First-principles data

Within WC, a 2D form of ZrSSe (in-plane strain: +0.8%, biaxial) is found to have a calculated direct band gap of 1.211 eV. BiSbSeTe₂ (Cm) was studied in PBEsol+D3(BJ), where its calculated direct band gap equals 0.232 eV. Within DFT-r2SCAN, ZrGeSi₂O₈ (C2) is found to have a calculated direct band gap of 5.308 eV. ordered AlSb₀.₂₅As₀.₇₅ (P4̄3m) (+0.75% (001) biaxial strain) was studied in HSE06@PBE, where its calculated direct band gap equals 1.283 eV. ordered Cd₀.₅Zn₀.₅S (P3m1) (uniaxially strained by -2.4% along [0001]) was studied in DFT (LDA), where its calculated direct band gap equals 1.593 eV. Ti₂N₂O (Cmc2₁) (uniaxially strained by +0.5% along [100]) was studied in DFT-PBEsol, where its calculated direct band gap equals 2.182 eV. CaSc₂ZrO₆ (P2₁/c) was studied in BLYP, where its calculated direct band gap equals 3.361 eV. A 2D form of SnSSe (in-plane strain: +2.4%, biaxial) was studied in DFT-HSE06, where its calculated direct band gap equals 2.206 eV. alpha-CdSO4 (Pmn21) (-3% uniaxial strain along [001]) was studied in PBE0@PBE, where its calculated direct band gap equals 5.931 eV. WMoO6 (Pmm2) (+3.38% shear strain between [010] and [100]) was studied in HSE06@PBE, where its calculated direct band gap equals 2.213 eV. Within HSE06@PBE, KNaHI (P4mm) is found to have a calculated direct band gap of 4.699 eV. HfSiO4 (F-43m) (+2% biaxial strain in the (001) plane, other dimensions held) was studied in HSE06@PBE, where its calculated direct band gap equals 6.286 eV.